First-principles data

Ta2CuAl (Pmmm), (110) surface, 9.2 Å film
functional: DFT-PBEsol
average DOS within approximately ±0.2 eV of the Fermi level: 0.795 states/eV per atom